Relaxed structures from a DFT study of the gas-phase protolysis HfF4 + (CH3)2NNH2 → Hf(CH3N(CH3)NH)F3 + HF

They can include metastable forms and fragments. Learned potentials proposed many of the starting structures.

A free molecule (2 C, 3 F, 7 H, 1 Hf and 2 N atoms, singlet), relaxed in ωB97X-D3(BJ):
15
pbc="F F F"
Hf -0.478 1.431 1.332
C 0.425 -1.569 0.224
H 1.514 -1.707 0.174
H -0.065 -2.311 -0.432
H 0.094 -1.724 1.259
N 0.085 -0.206 -0.19
C 0.563 0.115 -1.537
H 0.332 1.164 -1.763
H 0.08 -0.536 -2.289
H 1.652 -0.029 -1.584
N -1.288 0.125 0.018
H -1.945 -0.403 -0.54
F 0.6 2.769 0.454
F -1.996 2.343 2.093
F 0.429 0.538 2.782

The reactants' complex (2 C, 4 F, 8 H, 1 Hf and 2 N atoms, singlet), relaxed in ωB97X-D3(BJ):
17
pbc="F F F"
Hf -1.169 -1.527 0.583
F -1.15 -0.413 2.206
F -2.818 -0.946 -0.219
F -1.473 -3.197 1.491
F -0.263 -2.308 -0.982
C 0.025 1.663 0.47
H -0.323 1.535 1.502
H -0.726 2.245 -0.081
H 0.993 2.195 0.443
N 0.131 0.348 -0.171
C 0.596 0.456 -1.559
H 1.572 0.973 -1.61
H 0.662 -0.547 -1.998
H -0.151 1.033 -2.119
N 0.991 -0.546 0.602
H 1.356 -0.066 1.418
H 1.748 -0.897 0.024
